Simulation summary

CoNi2 (space group Immm), (001) surface, 3.7 Å film by PBEsol -> surface energy 2.76 J/m2
Hf2ZrN2(11-20) (space group #160), 8.0 Å thick film by vdW-DF-cx (remark: doubtful: it includes the strain energy of another functional's geometry) -> surface energy 2.74 J/m2
NbW2Mo4(110) (space group #69), 5.1 Å thick film by r²SCAN -> surface energy 3.22 J/m2
Lu2TlF7 (space group Cmmm), (100) surface, 3.4 Å film by PBEsol -> surface energy 0.48 J/m2
Ta4Mo3(100) (space group #12), 15.2 Å thick film by vdW-DF3-opt1 (remark: doubtful: it includes the strain energy of another functional's geometry) -> surface energy 3.19 J/m2
SrCu2Se2(11-20) (space group #164), 6.2 Å thick film by HISS (remark: doubtful: it includes the strain energy of another functional's geometry) -> surface energy 0.46 J/m2
YHOSe(010) (space group #11), 11.8 Å thick film by HSE06 -> surface energy 0.63 J/m2
Ti2Mo2N3(100) (space group #139), 4.2 Å thick film by SevenNet-l3i5 (machine-learned potential) -> surface energy 1.18 J/m2
Pd8AuIn2(001) (space group #12), 12.1 Å thick film by HSE06 (remark: doubtful: it includes the strain energy of another functional's geometry) -> surface energy 1.41 J/m2
ScSnO2(11-20) (space group #166), 4.8 Å thick film by HSE06 (remark: doubtful: it includes the strain energy of another functional's geometry) -> surface energy 1.22 J/m2
wurtzite CdO(11-20), 9.1 Å thick film by PBEsol -> surface energy 0.85 J/m2; vs expt.: CdO (Fm-3m): mean surface energy = 0.5 J/m² (rough surface enthalpy from heat of dissolution of powder, heat of solution calorimetry)
SrBi2O6(11-20) (space group #162), 8.4 Å thick film by r²SCAN -> surface energy 1.08 J/m2
Ca2Pt2In(010) (space group #15), 8.5 Å thick film by MACE-MPA-0 (machine-learned potential) -> surface energy 0.78 J/m2
Fr2AgAuCl6(100) (space group #139), 10.9 Å thick film by HSE06 -> surface energy 0.09 J/m2
Mg8LaSb6(10-11) (space group #148), 13.3 Å thick film by SCAN+rVV10 (remark: doubtful: it includes the strain energy of another functional's geometry) -> surface energy 0.72 J/m2
V4MnAl(110) (space group #123), 8.4 Å thick film by HSE06 (remark: doubtful: it includes the strain energy of another functional's geometry) -> surface energy 2.50 J/m2
Y3Pd2Ga3Ge(10-10) (space group #189), 19.1 Å thick film by PET-OMat-S (machine-learned potential) -> surface energy 1.12 J/m2
K2Li2SnTe4(110) (space group #42), 4.3 Å thick film by PBEsol -> surface energy 0.25 J/m2
Sr3Mg2Au3Sn(010) (space group #38), 20.2 Å thick film by PBEsol -> surface energy 0.84 J/m2
RhAl8 (space group I4/mmm), (100) surface, 8.4 Å film by PBEsol -> surface energy 1.17 J/m2
Ca4Ag2Ga (space group R-3m), (10-11) surface, 13.1 Å film by r²SCAN -> surface energy 0.69 J/m2
Ga2BN3(100) (space group #44), 5.9 Å thick film by vdW-DF2 (remark: doubtful: it includes the strain energy of another functional's geometry) -> surface energy 1.36 J/m2
TaIrSi (space group Pnma), (001) surface, 3.6 Å film by LDA (remark: doubtful: it includes the strain energy of another functional's geometry) -> surface energy 2.92 J/m2
Ca8PtIn2(001) (space group #12), 13.5 Å thick film by HSE06 (remark: doubtful: it includes the strain energy of another functional's geometry) -> surface energy 0.72 J/m2
Zr2CoSi2(001) (space group #12), 8.2 Å thick film by WC (remark: doubtful: it includes the strain energy of another functional's geometry) -> surface energy 2.23 J/m2
WSiC2 (space group R3m), (11-20) surface, 4.6 Å film by PET-OMat-S (machine-learned potential) -> surface energy 1.96 J/m2
CsO3 (space group P21/c), (010) surface, 9.0 Å film by r²SCAN (remark: doubtful: it includes the strain energy of another functional's geometry) -> surface energy 0.12 J/m2
NpSe (space group Fm-3m), (001) surface, 11.4 Å film by r²SCAN (remark: doubtful: the cells may be in different spin or electronic states, so their differences needn't come from the stated change) -> surface energy 0.35 J/m2
Zr3Pt2AuAl3(10-10) (space group #189), 17.7 Å thick film by PBEsol -> surface energy 2.15 J/m2
Ag2In3(100) (space group #12), 13.5 Å thick film by MACE-MPA-0 (machine-learned potential) -> surface energy 0.38 J/m2
Sr2Sn2Bi (space group Cmmm), (110) surface, 4.4 Å film by PBEsol -> surface energy 0.65 J/m2
Zr3Ti2Ag(110) (space group #123), 8.7 Å thick film by PET-OMat-S (machine-learned potential) -> surface energy 1.38 J/m2